[PET-OMat-S (machine-learned potential)] Ga2ZnS2TeSe (P1, No. 1): Hill shear modulus = 24.08 GPa, Young's modulus E in the Hill approximation = 59.61 GPa, maximum phonon frequency at Γ (simulation cell) = 314.1 1/cm, E_mix (ref. ZnGa2S2Te2 and ZnGa2S2Se2, both P1) = 4.198 meV atom⁻¹, isotropic Poisson ratio (VRH) = 0.238, speed of sound (longitudinal, polycrystalline) = 3.940 km s⁻¹
[r2SCAN+SOC] Rh2MnTi3 (P4/mmm, No. 123), zirconium atom occupying a titanium lattice site (Zr_Ti) (14-fold site), 1 in every 12 substituted: density of states N(E) averaged over approximately E_F ± 0.4 eV = 0.692 states/eV per atom
[r2SCAN] La5P4As, slab model of the (001) surface, ~11 Å slab cut parallel to the {110} planes of the cubic parent structure: vacuum work function = 3.25 eV
[r2SCAN+rVV10] 6R-TaS2, tin atom occupying a tantalum lattice site (Sn_Ta) (site 2 of 2), 1 in every 8 substituted: lattice constant a = 3.384 Å, lattice constant c = 36.19 Å, average of the 6 shortest interatomic distances from the doping site = 2.588 Å, change in cell volume per atom = 3.054 %
[SevenNet-l3i5 (machine-learned potential)] MgTe (F-43m, No. 216), sodium atom occupying a magnesium lattice site (Na_Mg), 1 in every 16 substituted: substitution energy E_sub = 0.36 eV
[r2SCAN] (100) Zr4Mg5 surface (I4/mmm, No. 139), film thickness 9.8 Å (remark: doubtful): density of states N(E) averaged over approximately E_F ± 0.2 eV = 0.660 states/eV per atom
[r2SCAN+SOC] MgHgSi2P4 (I-4), Cd substituting for Hg, 1 in 5 (remark: doubtful: it includes the strain energy of another functional's geometry): substitution energy E_sub = -0.54 eV
[PBEsol] Ru2Co3Ni (P3m1), (11-20) surface, 5.2 Å film: net spin moment = 0.94 μ_B/atom
[HSE06] (100) AgYSrSe3 surface (P2_1/m, No. 11), film thickness 8.0 Å: CBM depth below vacuum = 3.81 eV
[PBEsol] (010) Cr2MnAg2S6 surface (C2/m, No. 12), film thickness 15.4 Å: net spin moment = 0.81 μ_B/atom
[PET-MAD-S 1.6 (machine-learned potential)] RbLiCuAs (P21/m): bulk modulus K = 26 GPa
[PBEsol] SnPt6Ti (P4/mmm, No. 123), lead atom occupying a tin lattice site (Pb_Sn), 1 in every 4 substituted: density of states N(E) averaged over approximately E_F ± 0.4 eV = 0.451 states/eV per atom
[PBEsol] InPd6Cr (P4/mmm, No. 123): lattice constant a = 3.900 Å, lattice constant c = 7.830 Å
[r2SCAN] TiCoScSi2 (C2/m, No. 12), neutral silicon vacancy defect (Vac_Si) (3-fold site), 30 atoms/cell: average outward displacement of the defect's nearest neighbors = -0.038 Å, maximum atomic displacement in the host lattice = 0.255 Å
[SevenNet-0 (machine-learned potential)] Cu4Mg2Ca (I4/mcm, No. 140): elastic constant C44 = 22.58 GPa, isotropic Poisson ratio (VRH) = 0.410, speed of sound (longitudinal, polycrystalline) = 4.135 km s⁻¹, transverse sound velocity v_t of the polycrystalline aggregate = 1.611 km s⁻¹, Debye characteristic temperature from elastic data = 208.9 K
[HSE06] Ge10Si3C3 (P3m1), neutral Ge vacancy (site 3 of 10), 48-atom cell, from the pure elements (remark: doubtful: it includes the strain energy of another functional's geometry): E_f = 0.68 eV